DFT results

wurtzite ZnS (P63mc) by GLLB-SC => calculated band gap E$_g$ 4.07 eV; vs experimental value: band gap 3.91 eV (2H, 2 K, gap at Gamma)
CoFe, slab model of the (110) surface, around 10 angstroms thick, outermost iron swapped out for palladium by DFT-PBE => calculated band gap E$_g$ 0.00 eV
La$_2$LuScO$_6$ (R3) by SevenNet-l3i5 (machine-learned potential) => formation enthalpy -3.44 eV per atom
NbSnS$_3$Se (Cm), N replacing S (site 5 of 6), 1 of 18 replaced by PET-MAD-S 1.6 (machine-learned potential) (remark: doubtful: it includes the strain energy of another functional's geometry) => ΔE$_{sub}$ 1.29 eV
HfSn3S4Se4 (Pm), sheet, 1 layer by DFT-PBE (remark: doubtful) => IP 5.86 eV
Mg2Pb (Fm-3m) by PW91 => calculated band gap E$_g$ 0.00 eV
ThCu$_2$Ge$_2$, slab model of the (100) surface, thickness ≈ 8 Å, indices referred to the ordered cell, Ag substituted for the outermost Cu by r2SCAN+SOC => DOS near E$_F$ (about ±0.2 eV) 0.500 states/eV per atom
R-phase BFO, Sn replacing Bi, 1 of 6 replaced by SCAN (remark: doubtful) => M$_{tot}$ per cell 0.189 Bohr magnetons, largest local magnetic moment (spin contribution) 3.971 Bohr magnetons